Calculated properties

SiH(CH3)2/Ru(0001) adsorption system
functional: optB88-vdW//rev-vdW-DF2
remark: the same calculation in rev-vdW-DF2 missed its lab check
formation energy referenced to gas-phase CH4, SiH4 and H2: -1.45 eV